| crystal | symmetry | case | theory | remark | E_form [eV] |
|---|---|---|---|---|---|
| CuGa4InO8 | F-43m, no. 216 | neutral O vacancy defect (next to 1 Cu and 3 Ga), 28-atom supercell, referenced to the pure elements | MACE-MPA-0 (machine-learned potential) | - | 4.36 |
| C6NbTa5 | P-3m1, no. 164 | neutral Nb vacancy defect, 48-atom supercell, referenced to the pure elements | r²SCAN+SOC | doubtful: it includes the strain energy of another functional's geometry | 4.26 |
| Al2Au4CuMg | R-3m, no. 166 | neutral Mg vacancy defect, 32-atom supercell, referenced to the pure elements | SevenNet-l3i5 (machine-learned potential) | - | 1.06 |
| CuGaZr4 | I422, no. 97 | neutral antisite Zr on the Ga sublattice, 24-atom supercell, referenced to the pure elements | r²SCAN+SOC | doubtful: it includes the strain energy of another functional's geometry | 2.29 |
| Cu2Sb2Se5 | - | neutral Sb vacancy defect in a sheet, 36-atom supercell, referenced to the pure elements | vdW-DF | doubtful: it includes the strain energy of another functional's geometry | 0.64 |
| Ag4AuGa | Amm2, no. 38 | neutral Au vacancy defect, 36-atom supercell, referenced to the pure elements | r2SCAN | - | 0.92 |
| Cr4GeSe8 | F-43m | neutral Cr vacancy, 26-atom cell, from the pure elements | r2SCAN | - | 3.24 |
| Ag2SbSc | P4/mmm, no. 123 | neutral antisite Sb on the Sc sublattice, 32-atom supercell, referenced to the pure elements | rev-vdW-DF2 | doubtful: it includes the strain energy of another functional's geometry | 3.52 |
| BiIrO4 | P-1, no. 2 | neutral Bi vacancy defect, 36-atom supercell, referenced to the pure elements | r2SCAN | doubtful | 5.08 |
| La2Pd3Zn4Al | P-4m2 | neutral He interstitial, 30-atom cell, from the pure elements | r²SCAN+SOC | doubtful: it includes the strain energy of another functional's geometry | 1.77 |
| HfZr2NbZn8 | Cm | neutral Zr vacancy (next to 1 Hf, 12 Zn and 3 Zr), 36-atom cell, from the pure elements | LDA | doubtful: it includes the strain energy of another functional's geometry | 2.69 |
| Cu2Ru3TaTi4 | Cm, no. 8 | neutral antisite Ru on the Ti sublattice (site 3 of 4), 30-atom supercell, referenced to the pure elements | PBEsol | - | 1.26 |